Calculated properties

* cubic InSb(110) on top of rhombohedral CaPtF$_6$(01$\bar{1}$2): r²SCAN+rVV10 W$_{sep}$ 0.672 J/m^2, shortest nearest-neighbor distance across the interface 2.14 angstrom, interfacial dipole energy -0.806 eV
* P4/nmm PbClF(001) on P4/nmm LaSF(001), fit 2: r²SCAN+rVV10 W$_{sep}$ 0.234 J/m^2, shortest nearest-neighbor distance across the interface 3.29 angstrom, interfacial dipole energy -0.226 eV